{"compound": "GaAs(110) (clean surface)", "system": "surface As atom (bonded to 2 Ga, and to O of the adsorbate; 0.2 Å above the adsorbate-free surface's top heavy atom) beside adsorbed atomic O, coverage 0.74 per nm²", "method": "HSE06 ΔSCF on r²SCAN+rVV10 geometries", "remark": "its lab check passed, but had no case like this; its calibration, in a metal, may not carry over; a bond of the surface opens", "As 3d5/2 core ionization energy (relative to the vacuum level of the surface with no adsorbate, calibrated using one experimental peak) [eV]": 46.26}
{"compound": "Si0.5Ge0.5(100) 2×1 with a single Cl bonded to each dimer atom", "system": "etch step Cl(g) → Cl (on the site's own Ge), with none of the surface's bonds parted, though Ge-Ge is stretched to 3.0 Å (the first reaction of Cl• near the Ge-Si dimer bond of (*Ge)2(*SiCl)GeCl), at a site where one Ge atom starts bonded to Cl at 2.16, Ge at 2.44, Ge at 2.45, Si at 2.47 Å, 1.22 nm² cell", "method": "HSE06-D3(BJ)//r²SCAN+rVV10", "remark": "this method missed its lab check on barriers; another bond may react more easily; its electronic state is in doubt; one random arrangement of the alloy; semilocal DFT tends to lower or remove radicals' barriers; the etchant has already bound at the start; the saddle may be that of another motion", "activation energy from the initial state [eV]": 0.36}
{"compound": "amorphous SiO2 with 1.4 free OH per nm²", "system": "ligand transfer O* + TaF5 → O-TaF4* + F*, which hands F to a top Si atom (originally bonded to 4 O), 1.45 nm² cell", "method": "ωB97M-V//r²SCAN+rVV10", "remark": "not checked against measurements; one patch of a glass that a learned potential made; other bonds change too; the site is in a strained three-membered ring; the surface is metastable, as it has a lower form", "reaction energy from the separated reactants to the product [eV]": -2.26}
{"compound": "bare Rh(111)", "system": "F atom (in F4W; bonded to W; one of 4 alike) of the adsorbed product of the step WF5* → WF4* + F* (earlier: WF6 dissociates at its bond to F), coverage 1.01 per nm²", "method": "r²SCAN ΔSCF on r²SCAN+rVV10 geometries", "remark": "not checked against measurements; the product may have lower forms", "F 1s BE shift (after adding the work function of the surface without adsorbates, reference: F attached to W in WF6 vapor) [eV]": -3.71, "F 1s BE shift, initial-state part (adsorbate-free surface WF added, reference: F bonded to W in gas-phase WF6) [eV]": -1.12, "electronic relaxation part of the work-function-corrected fluorine 1s XPS shift vs. F attached to W in WF6 vapour (Φ of the adsorbate-free surface added) [eV]": -2.59}
{"compound": "CSi", "space_group": "F-43m", "system": "helium interstitial at the C-core 90-degree Shockley partial, Burgers vector 1/6⟨112⟩, line along ⟨110⟩, glide plane (111), core structure: glide set, with the double-period reconstruction, one defect per 12.3 Å of line", "method": "DFT-r2SCAN", "remark": "this method missed its lab check in Si", "defect–dislocation binding energy at E_F = E_V + 0.52 eV, positive for attraction [eV]": 1.19, "defect–dislocation binding energy at E_F = E_V + 1.72 eV, positive for attraction [eV]": 1.19}
{"compound": "rutile TiO2", "space_group": "P42/mnm", "system": "Al on Ti's site next to interstitial H, charge +1, spin 1/2, about C1 symmetry, nucleus: O with 2 Ti at 1.85 to 2.06 Å and 1 Al at 1.95 Å, 2.68 Å from the atom with the most spin", "method": "PBEsol on HSE06 geometries", "remark": "the sign means little, as η is near 1", "C_Q(¹⁷O) [MHz]": -1.60}
{"compound": "reaction Si3H8* → SiH3SiH2* + SiH3* on Si/Ti-terminated C54-TiSi2(131) (axes a < b < c)", "method": "r²SCAN+rVV10//rev-vdW-DF2", "remark": "not checked against measurements; an adsorbate has partly split", "reaction energy relative to isolated adsorbed species, without coadsorbate interactions [eV]": -1.40}
{"compound": "TiN(100) (clean surface)", "system": "O atom (in C5O5W; bonded to C) of the adsorbed product of the step W(CO)6 → W(CO)5* + CO*, coverage 0.86 per nm²", "method": "PBEsol ΔSCF on r²SCAN+rVV10 geometries", "remark": "its lab check passed, but had no case like this; the program warned about the relaxation's electronic state; the product may have lower forms; a charge-transfer final state, so the main line may lie higher", "O 1s core-level binding energy relative to E_F (calibrated against one experimental peak) [eV]": 532.61}
{"compound": "diffusion of Pt along the Cu(111)–TaN(0001) coincidence boundary, with N-terminated WC-type TaN", "system": "matched at 4:3 surface cells, rotated by 30°, TaN strained by -0.6% and -0.6%", "method": "DFT-r2SCAN", "remark": "this method missed its lab check; an idealized interface", "Pt–V pair migration energy along [-101] (Cu sites) [eV]": 1.61, "Pt–V pair migration energy along [1-21] (Cu sites) [eV]": 1.61}
{"compound": "adsorbate-free Ta(110)", "system": "surface Ta atom (bonded to 9 Ta, and to N of the adsorbate; 0.1 Å above the adsorbate-free surface's top heavy atom; one of 2 alike) beside adsorbed atomic N, coverage 0.81 per nm²", "method": "PBEsol ΔSCF on r²SCAN+rVV10 geometries", "Ta 4f7/2 core-level binding energy relative to E_F (calibrated against one experimental peak) [eV]": 22.02, "Ta 4f7/2 BE shift from the substrate signal [eV]": 0.45}
{"compound": "O dangling bond (backed by one Si) with added CH3 near the interface of SiO2 on the polar faces of 4H-SiC", "system": "3.3 Å into the amorphous SiO2 from interface 1, the Si face, (0001), of 4H-SiC against SiO2", "method": "HISS", "remark": "one site in one model; a metastable level in HSE06; a lower structure may be missing; the carrier is trapped on other atoms nearby; the same calculation in HSE06 missed its lab check", "ε(+2/+1) − E_VBM, 4H-SiC [eV]": 1.46, "ε(+1/0) − E_VBM, 4H-SiC [eV]": 0.58}
{"compound": "reaction SiH3N(CH3)2* → N(CH3)2* + SiH3* on Si-terminated PtSi(011) (axes b < a < c) precovered with 3.8 CH2CHCH2 per nm²", "system": "1.58 nm² cell", "method": "r²SCAN+rVV10//rev-vdW-DF2", "remark": "the same calculation in rev-vdW-DF2 missed its lab check on clean surfaces' barriers; it binds differently on the clean surface", "ΔΔE_TS (covered − clean, each vs. gas phase) [eV]": 0.94}
{"compound": "GaN (0001) slab carrying 0.75 F per top Ga", "system": "ligand transfer F* + SiCl4 → Cl* + SiFCl3, which hands Cl to a top Ga atom (originally bonded to 3 N and 3 F), 1.40 nm² cell", "method": "RPBE//r²SCAN+rVV10", "remark": "r2SCAN+rVV10 missed its lab check on barriers; a higher saddle may lie on the way; a lower path may exist; other bonds change too; the polar slab has an unscreened field", "E_a from an intermediate [eV]": 0.27, "energy of the TS referenced to the separated reactants [eV]": 0.91, "reverse reaction barrier with the products still adsorbed [eV]": 0.96, "largest cumulative energy rise from any state to a later one on the reaction and desorption pathway [eV]": 0.91}
{"compound": "1L MoS2 + 1.4 F nm⁻²", "system": "recoil ejection of SF2 from the surface, kick along the outward normal to the group SF2 as a whole, which has 3 S-Mo bonds to the surface and whose S lies 1.35 Å below the highest atom, 1.40 nm² cell at 0 K, one trajectory after a recoil of 2.554 eV", "method": "r²SCAN molecular dynamics", "remark": "may be off, as the trajectory didn't conserve energy well", "force on the SF2 group directed back towards the surface at 24.39 fs [eV/Å]": 3.96, "force on the SF2 group directed back towards the surface at 83.23 fs [eV/Å]": -0.47, "force on the SF2 group directed back towards the surface at 151.88 fs [eV/Å]": -0.29, "force on the SF2 group directed back towards the surface at 204.19 fs [eV/Å]": -0.05}
{"compound": "unsaturated Ga bond with As_2O back-bonds near the interface of Al2O3 on cation-terminated In0.5Ga0.5As(001)", "system": "0.5 Å into the In0.5Ga0.5As from interface 1, the upper cation-terminated (001) face of In0.5Ga0.5As against Al2O3, total charge 0, reaction: among the atoms of Ga• + HCl, a step that breaks As-In, In-O, O-Al and Cl-H and forms In-O, In-Cl, Ga-H and Al-O", "method": "HSE06 + transition-state theory with a kT/h prefactor", "remark": "one path at one site in one model; a more direct path may be much lower; the reactants have a lower arrangement; not checked against measurements", "log10 of the ZPE-corrected forward rate constant in s⁻¹ at 125 °C": 11.0, "log10 of the ZPE-corrected forward rate constant in s⁻¹ at 400 °C": 12.0}
{"compound": "the product complex of the gas-phase reaction Hf(CH3O)(MeCp)2(CH3) + HOSiH2OSiH2OH → Hf(OSiH2OSiH2OH)(MeCp)2(CH3) + CH3OH", "system": "singlet; path: proton relay through the neighboring OH; second reactant: a molecular model of a pair of neighbouring silanols; surface modeled: silica", "method": "ωB97X-D3(BJ)", "Hf–O separation for the bond created by the reaction [Å]": 2.02, "bond order (Mayer) of the Hf–O bond formed on going from reactants to products": 0.72, "bond distance d_H–O of the shorter bond created by the reaction [Å]": 0.97, "MBO of the shorter H–O bond formed by the reaction": 0.94, "H–O distance for the longer bond formed in the reaction [Å]": 0.98, "H–O bond order (Mayer) for the longer of the bonds formed in the reaction": 0.87}
{"compound": "interstitial F in amorphous In-Zn-O with an In/Zn atomic ratio of 2/1", "system": "charge -1, as a fluoride ion, with F bonded to Zn at 2.07 Å, Zn at 2.08 Å, Zn at 2.24 Å", "method": "DFT-r2SCAN", "remark": "a learned potential made the glass", "highest harmonic vibrational frequency of the defect atoms (host fixed) [cm⁻¹]": 309, "net Bader charge of that fluorine atom [e]": -0.81}
{"compound": "a shorted capacitor of tetragonal (P4mm) PbTiO3 (001) between Pt(001) electrodes", "system": "17 cation planes thick, ending in TiO2, fcc Pt strained to fit the film, abrupt single-domain model, with Al in place of all the outermost cations at its top interface, polarized toward the top interface", "method": "LDA on r²SCAN+rVV10 geometries", "remark": "the same calculation in HSE06 missed its lab check; carriers spilled into the film in r2SCAN+rVV10, so barriers and fields reflect a pinned band edge, not the interface", "electron Schottky barrier height with polarization pointing away from the interface [eV]": 0.56, "electron SBH at the interface on the head side of the polarization vector [eV]": -0.17, "hole barrier height for polarization directed away from the interface [eV]": 1.05, "hole barrier height for polarization directed toward the interface [eV]": 1.77}
{"compound": "amorphous Si36O75H6 cell representing SiO2 with one OH per six silicon atoms", "system": "reaction Si-O + HBr → Si-Br + H-O of one molecule with one Si-O bond, at one 1.61 Å bond picked as typical, with the attacked Si bonded to 4 O, and the leaving O to 2 Si at an angle of 156° to the bond", "method": "r²SCAN on r²SCAN+rVV10 geometries", "remark": "barely checked against measurements; the glass is a bond-switching model; probably about 0.2 eV too low, to judge by coupled cluster on molecules", "transition-state energy relative to the gas-phase molecule and pristine glass [eV]": 2.33, "activation energy relative to the molecule's lowest-energy state next to the bond [eV]": 2.08}
{"compound": "gas-phase silylation Cu(iPr-amd) + SiH4 → Cu(SiH3) + HiPr-amd", "system": "HiPr-amd: N,N'-diisopropylacetamidine, iPr-amd: N,N'-diisopropylacetamidinate", "method": "ωB97M-V//ωB97X-D3(BJ)", "remark": "not checked against measurements", "Gibbs free energy of the products relative to the reactants at 100 °C and 1 bar [kJ/mol]": -17.9, "Gibbs free energy of the products relative to the reactants at 200 °C and 1 bar [kJ/mol]": -21.6, "Gibbs free energy of the products relative to the reactants at 300 °C and 1 bar [kJ/mol]": -25.3, "Gibbs free energy of the products relative to the reactants at 400 °C and 1 bar [kJ/mol]": -29.0}
{"compound": "volume diffusion of F in fcc Ir", "method": "DFT-r2SCAN", "remark": "this method missed its lab check", "E_m(F_Ir–V_Ir) [eV]": 2.64, "migration barrier of interstitial F [eV]": 1.59}
{"compound": "zinc-blende ZnS", "space_group": "F-43m", "system": "interstitial Si", "method": "DFT-HSE06", "remark": "the guest may have taken a host atom's site; this charge state isn't settled", "nearest-neighbour Si–S distance, charge state +4 [Å]": 2.14, "nearest-neighbour Si–S distance, charge state +2 [Å]": 2.19, "nearest-neighbour Si–S distance, charge state -2 [Å]": 2.13}
{"compound": "bixbyite In2O3", "space_group": "Ia-3", "system": "N–N complex (N_O–N_O), charge +1, C2 symmetry, local vibrational mode: the only one, mainly a stretch of N-N", "method": "RPBE at r²SCAN's lattice", "remark": "its lab check passed, but had no case like this", "ω_harm [cm⁻¹]": 986}
{"compound": "aqueous cleavage of the Si-O bond of Si(OH)3-OAs(OH)2 (a cluster model of arsenic-doped oxide) by water (helped by NH3)", "system": "3 further explicit waters, etchant at 1 mol/L, associative path", "method": "ωB97M-V/C-PCM//B3LYP-D4", "remark": "this method missed its lab check; the change with temperature is unreliable", "log10 of the reaction rate per bond in 1/s from the Eyring equation at 80 °C with 1 M etchant": 2.9}